First-principles data

## amorphous Si3N4 with 4.3 NH2 and 4.3 NH per nm², etch step (*N)2SiF2 + HF(g) + NH3(g) → (*N)SiF3 + *NH + NH3(g) (HF breaking the Si-N back bond, with NH3 as the proton's relay; once the site has reacted with 1 HF), at the Si that starts bonded to F at 1.59, F at 1.60, N at 1.71 and N at 1.73 Å, whose 1.71 Å bond breaks, 1.16 nm² cell
RPBE//r2SCAN+rVV10 results
remark: not checked against measurements; one patch of a glass that a learned potential made; one site of one small amorphous model; the surface is metastable, as it has a lower form
coadsorption energy E_coads of both reactant molecules (negative = bound): -0.46 eV
overall reaction energy at the best site identified (reactants and products both separated): -1.25 eV

## (2×1)-reconstructed Ge(100) surface with one OH/H pair on every dimer and all OH on the same side of the row, etch step (*Ge)2(*GeH)Ge(OH) + H2O(g) + H2O(g) → (*Ge)(*GeH)Ge(OH)2 + *GeH + H2O(g) (H2O breaking the Ge-Ge back bond, with a second H2O as the proton's relay), at the Ge that loses its 2.45 Å bond, starting from O at 1.80 Å and Ge at 2.44, 2.45, 2.52 Å, 1.28 nm² surface cell
HSE06-D3(BJ)//r2SCAN+rVV10 results
remark: not checked against measurements
coadsorption energy E_coads of both reactant molecules (negative = bound): -1.33 eV
ΔE (separated reactants → separated products): 0.36 eV
energy of reaction from infinitely separated reactants to surface-bound products prior to desorption: -0.10 eV
E_des of the gaseous product: 0.46 eV